With DFT-PBEsol, we obtain for AgCd2InSe4 (space group #42) an average volume per atom of 28 Å³/atom.
With r2SCAN+rVV10, we obtain for a neutral Zn interstitial in MgZnO2 (space group Pmc21) (32-atom cell) a computed largest eigenvalue gap in the neighborhood of the Fermi level of 1.386 eV and a computed ε(lowest unoccupied) − ε(highest occupied) of 0.640 eV. Experimentally, Mg0.5Zn0.5O (alloy) has a band gap of 4.5 eV (film, metastable solid solution).
With SevenNet-l3i5 (machine-learned potential), we obtain for Cs3AgAuI (space group C2/c) an average volume per atom of 56 Å³/atom.
With sX-LDA, we obtain for a neutral I vacancy (site 2 of 2) in a sheet of ZrI2 (36-atom cell) a total spin magnetic moment of the cell of 1 Bohr magnetons and a max. atomic spin moment ms of 0.151 Bohr magnetons.
With DFT-r2SCAN, we obtain for the (001) surface of VSi2O6 (space group #15) (10.0 Å film) a WF of 7.0 eV.
Calculations on indium substituting for cadmium (In(Cd)) in CdZn3SeTe3 (space group #160) (1 in 4) with DFT-r2SCAN yield a computed largest eigenvalue gap in the neighborhood of the Fermi level of 0.857 eV and a computed ε(lowest unoccupied) − ε(highest occupied) of 0.000 eV.
Calculations on Ba8Zn3HgAs2P6 (space group #1) with SevenNet-0 (machine-learned potential) yield a shear sound speed (polycrystalline) of 1.680 km/s and a Debye temperature from elastic constants of 176.3 K.
Calculations on Al substituting for O (site 2 of 2) in SrNi4O8 (space group R-3m) (1 in 16) with DFT-r2SCAN yield a total spin magnetic moment of the cell of 9 Bohr magnetons and a max. atomic spin moment ms of 1.674 Bohr magnetons.
Calculations on nitrogen substituting for oxygen (N(O)) (3-fold site) in NaRuBi2O6 (space group #146) (1 in 18) with BLYP (remark: doubtful: it includes the strain energy of another functional's geometry) yield an energy of substitution of 3.1 eV.
Calculations on the (010) surface of ZrPt4Pd (space group #63) (11.9 Å film) with DFT (LDA) (remark: doubtful: it includes the strain energy of another functional's geometry) yield a surface energy σ of 2.8 J/m².
With DFT-PBEsol, we obtain for a neutral copper monovacancy (V(Cu)) (next to 6 In and 3 Sc) in ScCuIn (space group #157) (27-atom cell) an average DOS within approximately ±0.4 eV of the Fermi level of 0.549 states/eV per atom.
With PBEsol+D3(BJ), we obtain for the (010) surface of CuBSSe (space group #9) (7.2 Å film) an E_vac − E_VBM of 5.2 eV.
Calculations on In5GaN2As4 (space group Cm) with PET-OMAD-S (machine-learned potential) yield a formation energy per atom of 0.0 eV per atom.
Calculations on tin substituting for nickel (Sn(Ni)) in LaNiO2 (space group #123) (1 in 8) with DFT-r2SCAN yield a cell length a of 4.007 angstrom, a lattice parameter c of 3.358 angstrom, a doped-site bond distance d_avg, averaged over the 4 nearest neighbours of 2.131 angstrom and a per-atom volume change ΔV/V0 of 2.614 %.
Calculations on the (10-10) surface of HfPtGe (space group #189) (17.4 Å film) with DFT-r2SCAN yield a surface energy σ of 2.2 J/m².
With optB86b-vdW, we obtain for the (010) surface of GaAl2P2Sb (space group Cm) (4.0 Å film) an E_vac − E_VBM of 5.7 eV.